Simulation summary

Task: estimate the r²SCAN result for In substituting for Pt (next to 6 Te) in mitrofanovite Pt3Te4 in R-3m (1 in 12).
Answer: lattice parameter along the a axis 4.032 Å, lattice parameter c 37.25 Å, average bond length at the dopant site (6 nearest neighbors) 2.898 Å and change in cell volume per atom 1.998 %

Task: estimate the r²SCAN result for a sheet of VPt2SSe5 in Cm (1-layer).
Answer: maximum local spin moment 1.250 μB

Task: estimate the N12 result for In3Al4P2As5 in Cm.
Answer: formation energy -0.3 eV atom⁻¹

Task: estimate the r²SCAN result for HfNb3Mo2N6 in P3m1.
Answer: lattice parameter along the a axis 2.967 Å and lattice parameter c 16.67 Å

Task: estimate the r²SCAN result for Mn substituting for V (6-fold site) in NbV2 in P63/mmc (1 in 24).
Answer: D(E) averaged from about 0.4 eV below to about 0.4 eV above E_F 0.906 states/eV per atom

Q: What does HSE give for the PbCd2Se3 (010) surface in C2/c (thickness t = 12.3 Å)?
A: The theoretical band gap is 1.3 eV.

Task: estimate the BLYP result for the neutral oxygen interstitial (O_i) in PbCo2F6 in P-31m (supercell size: 27 atoms, reference: pure elements) (remark: doubtful: it includes the strain energy of another functional's geometry).
Answer: E_f 0.4 eV

Task: estimate the PET-OMat-S (machine-learned potential) result for ScFe4Ga4Al4 in I4/mmm.
Answer: formation energy -0.4 eV atom⁻¹

Q: What does v2-sregTM give for the Ti4TaAl5 (110) surface in P2/m (thickness t = 5.2 Å)?
A: The work function is 3.8 eV.

Q: What does MS-B86bl give for Ca4Cu in Pm-3m (remark: doubtful)?
A: The D(E) averaged from about 0.4 eV below to about 0.4 eV above E_F is 0.980 states/eV per atom.

Q: What does GGA-PBEsol give for the La2InGe (110) surface in Amm2 (thickness t = 9.4 Å)?
A: The theoretical band gap is 0.0 eV.

Task: estimate the CHGNet 0.3.0+D3(BJ) (machine-learned potential) result for the (11-20) surface of BeZnS2 in Cm (5.4 Å film).
Answer: surface energy per unit area 0.6 J m⁻²